Calculated properties

With r2SCAN+rVV10 with HSE06 band edges, we obtain for tetragonal HfSiO4(100)/tetragonal AgInSe2(101) a valence offset (film less substrate) of -3.17 eV and a conduction offset (film less substrate) of 3.24 eV.